Calculations on an As atom (bonded to 3 As at 2.47 to 2.49 Å; 0.1 Å from the defect's centre; 8.4 Å into the In0.5Ga0.5As from the interface) at a Ga vacancy (charge +1; 8.4 Å into the In0.5Ga0.5As from the interface) in a stack of Al<sub>2</sub>O<sub>3</sub> on In<sub>0.5</sub>Ga<sub>0.5</sub>As(001) with As termination with HSE06 (remark: one small model of the interface; the alloy is an ordered stand-in; atoms move off their sites) yield an As IAO charge (ground state) of 0.13 e.
With HSE06, we obtain for an added As atom (bonded to 2 O at 1.77 Å and 1 Si at 2.45 Å; 1.5 Å into the amorphous SiO2 from the interface) at a Si dangling bond (backed by two O and one Si) with As in place of the Si (charge 0; 1.5 Å into the amorphous SiO2 from the interface) in a stack of SiO<sub>2</sub>/Si(110) stack (remark: one small model of the interface) an As IAO charge (ground state) of 0.94 e.